Formula & Space group & Case & Method & Remark & Surface energy [J/m²] \\
\hline
Mg2PdAl(0001) surface & P63/mmc & 8.6 Å thick film & rev-vdW-DF2 & doubtful: it includes the strain energy of another functional's geometry & 0.93 \\
VCoSi(001) surface & Pnma & 6.8 Å thick film & r²SCAN & - & 3.18 \\
Sc2HfNiCu2Al3(010) surface & Amm2 & 12.0 Å thick film & r2SCAN+rVV10 & - & 2.07 \\
LuTlS2(11-20) surface & R-3m & 7.7 Å thick film & r²SCAN & - & 0.70 \\
YScO3 & Pnma & (001) surface, 10.8 Å film & SevenNet-l3i5 (machine-learned potential) & - & 1.28 \\
ErCrO3 & Pnma & (100) surface, 5.5 Å film & rigid-ion Morse (force field) & - & 2.25 \\
Sr2TaO4 & I4/mmm & (100) surface, 10.0 Å film & r2SCAN+D3(BJ)-ATM & - & 1.18 \\
MgY3Ir2(101) surface & P4/mmm & 9.9 Å thick film & HSE & doubtful: it includes the strain energy of another functional's geometry & 1.46 \\
dimagnesium carbide(110) surface & Fm-3m & 11.5 Å thick film & SCAN & doubtful: it includes the strain energy of another functional's geometry & 1.51 \\
Zn2SeTe & I-42d & (110) surface, 18.6 Å film & HSE & - & 0.31 \\
Pt2Pd7(11-20) surface & P-31m & 4.8 Å thick film & r²SCAN & - & 1.78 \\
Hf5CN4(100) surface & C2/m & 4.6 Å thick film & HSE & doubtful: it includes the strain energy of another functional's geometry & 2.74 \\
KIrS2(11-20) surface & R3m & 16.6 Å thick film & GGA-PBEsol & - & 0.96 \\
Co3Ga2(110) surface & P4/mmm & 4.0 Å thick film & r²SCAN & doubtful & 1.57 \\
Sc4Ir2Rh(0001) surface & R-3m & 7.3 Å thick film & PET-OMat-S (machine-learned potential) & - & 0.99 \\
LaZn2GaGe(010) surface & Imm2 & 8.6 Å thick film & r2SCAN+SOC & doubtful: it includes the strain energy of another functional's geometry & 0.94 \\